According to r2SCAN, AgI (R3m) has an enthalpy of formation of -0.27 eV/atom. In the lab, AgI (phase not stated) shows a formation enthalpy of -62.38 kJ/mol (298 K).
At the r2SCAN level, intermetallic RaAl4 (I4/mmm) shows an enthalpy of formation of -0.19 eV/atom.
At the r2SCAN level, NaLaMgWO6 (P21) shows an enthalpy of formation of -2.91 eV/atom.
According to r²SCAN+rVV10, magnesium tetraborate (R-3) has an enthalpy of formation of -2.70 eV/atom.
At the PBEsol level, lithium cobalt rhodium oxide (Li2CoRhO4) (P2/m) shows an enthalpy of formation of -1.40 eV/atom.
According to r²SCAN+rVV10, Cs2Pb2O3 (R3m) has an enthalpy of formation of -1.38 eV/atom.
According to r2SCAN, lithium ruthenium arsenide (LiRu2As) (Fm-3m) has an enthalpy of formation of -0.20 eV/atom.
At the r2SCAN level, intermetallic Ca3ErGa2 (Pmc21) (ISPIN = 1) shows an enthalpy of formation of -0.44 eV/atom.
According to HSE06, beryllium tungsten oxide (Be4WO7) (F-43m) has an enthalpy of formation of -2.58 eV/atom.
At the r²SCAN+rVV10 level, La5B2N6 (C2/m) shows an enthalpy of formation of -1.60 eV/atom.
According to r2SCAN, magnesium tantalum nitride (MgTaN2) (P63/mmc) has an enthalpy of formation of -1.30 eV/atom.
At the r²SCAN+rVV10 level, CsTi2Bi2O (P4/mmm) shows an enthalpy of formation of -1.27 eV/atom.